DFT results

## PdBi (P63/mmc, no. 194)
r2SCAN results
density of states within about 0.2 eV of the Fermi energy: 0.430 states/eV per atom
average band velocity magnitude at EF: 9.116 10⁵ m/s

## beta-lithium aluminide (Fd-3m, no. 227), +0.75% biaxial strain parallel to (001)
PBEsol results
density of states within about 0.2 eV of the Fermi energy: 0.182 states/eV per atom
average band velocity magnitude at EF: 5.450 10⁵ m/s
E_strained − E_unstrained: 0.258 meV/atom
mean in-plane stress σ∥ (positive = tensile): 0.478 GPa

## tistarite (dititanium trioxide), [0001] axis strained by +1.5%, remaining dimensions unchanged
PBEsol results
remark: doubtful
density of states within about 0.2 eV of the Fermi energy: 0.443 states/eV per atom

## In3AsSb2 (I4/mmm, no. 139), -1.5% biaxial strain parallel to (001)
LDA results
remark: doubtful: the k-mesh, or the interpolation on it, may be too coarse
density of states within about 0.2 eV of the Fermi energy: 0.577 states/eV per atom

## WC-type tungsten mononitride
PBE results
density of states within about 0.2 eV of the Fermi energy: 0.529 states/eV per atom
average band velocity magnitude at EF: 6.924 10⁵ m/s

## Hf2CSi (R-3m, no. 166), +1% biaxial strain parallel to (0001)
PBE results
remark: doubtful: the k-mesh, or the interpolation on it, may be too coarse
density of states within about 0.2 eV of the Fermi energy: 0.374 states/eV per atom
average band velocity magnitude at EF: 5.704 10⁵ m/s

## NbCo2 (Fd-3m)
revTPSS results
density of states within about 0.2 eV of the Fermi energy: 1.559 states/eV per atom

## Ga2Cu (P4/mmm, no. 123)
r2SCAN results
density of states within about 0.2 eV of the Fermi energy: 0.313 states/eV per atom

## NaMoO3 (R-3c), +1% biaxial strain in the (0001) plane
PBEsol results
density of states within about 0.2 eV of the Fermi energy: 0.214 states/eV per atom

## ScAu2 (P6/mmm, no. 191), 3 GPa
WC results
density of states within about 0.2 eV of the Fermi energy: 0.786 states/eV per atom
average band velocity magnitude at EF: 4.117 10⁵ m/s

## lanthanum hexaboride (Pm-3m, no. 221), [110]–[001] shear strain: +4.5%
PBE results
density of states within about 0.2 eV of the Fermi energy: 0.140 states/eV per atom
E_strained − E_unstrained: 5.997 meV/atom
shear stress component: 4.067 GPa

## Ti2CdN2 (P4mm, no. 99), 10 GPa
PW91 results
density of states within about 0.2 eV of the Fermi energy: 0.431 states/eV per atom

## Mn2PBr (P3m1)
PBEsol results
remark: not the ground state
density of states within about 0.2 eV of the Fermi energy: 0.623 states/eV per atom
average band velocity magnitude at EF: 2.090 10⁵ m/s
degree of spin polarisation around EF: -63.83 %
largest atomic spin magnetic moment: 3.839 μ_B

## ordered Zr0.5Ti0.5Si (Pmn21, no. 31), +1% biaxial strain in (001), no Poisson relaxation
RPBE results
density of states within about 0.2 eV of the Fermi energy: 0.302 states/eV per atom

## cubic perovskite SrNbO3 (Pm-3m), -1% uniaxial strain along [001]
revTPSS results
remark: doubtful
density of states within about 0.2 eV of the Fermi energy: 0.233 states/eV per atom

## V2CN (R-3m, no. 166), using the Ti2CN cell parameters
LDA results
density of states within about 0.2 eV of the Fermi energy: 0.610 states/eV per atom
average band velocity magnitude at EF: 3.270 10⁵ m/s

## Re2Se3Te (P3m1)
PBE+D3(BJ) results
density of states within about 0.2 eV of the Fermi energy: 0.797 states/eV per atom
degree of spin polarisation around EF: 15.92 %
largest atomic spin magnetic moment: 0.274 μ_B

## IrCuAl2 (P3m1, no. 156)
PBEsol results
density of states within about 0.2 eV of the Fermi energy: 0.402 states/eV per atom
average band velocity magnitude at EF: 6.488 10⁵ m/s
direction-averaged ωp: 6.639 eV
in-plane Drude plasma frequency: 6.719 eV
ħω_p,c: 6.478 eV
product of resistivity and electron mean free path, averaged over directions: 8.993 10⁻¹⁶ Ω m²

## WZrS3Se (P3m1, no. 156), +2.4% biaxial strain parallel to (0001)
PBE+D3(BJ) results
remark: doubtful
density of states within about 0.2 eV of the Fermi energy: 0.242 states/eV per atom

## CrPAs (C2/m, no. 12), [010]–[001] shear strain: +3%
PBE results
density of states within about 0.2 eV of the Fermi energy: 0.305 states/eV per atom
E_strained − E_unstrained: 3.168 meV/atom
shear stress component: 2.445 GPa

## Bi2CoNiO6 (P4mm, no. 99), +2% uniaxial strain parallel to [001]
rev-vdW-DF2 results
density of states within about 0.2 eV of the Fermi energy: 0.468 states/eV per atom
degree of spin polarisation around EF: -40.77 %
largest atomic spin magnetic moment: 0.740 μ_B
E_strained − E_unstrained: 1.056 meV/atom
longitudinal stress in uniaxial tension (+) or compression (−): 1.591 GPa

## ZrSiTe (P4/nmm)
PBE results
density of states within about 0.2 eV of the Fermi energy: 0.246 states/eV per atom
Hill-averaged shear modulus GH: 34.16 GPa
Young's modulus E in the Hill approximation: 78.82 GPa
C11: 170.9 GPa
C12: 32.52 GPa
C13: 18.50 GPa

## ordered BiTe0.25Se0.75 (R-3m, no. 166)
LDA results
density of states within about 0.2 eV of the Fermi energy: 0.538 states/eV per atom

## CrFeCoCu (F-43m, no. 216)
LDA results
density of states within about 0.2 eV of the Fermi energy: 1.254 states/eV per atom
average band velocity magnitude at EF: 1.940 10⁵ m/s
degree of spin polarisation around EF: -43.52 %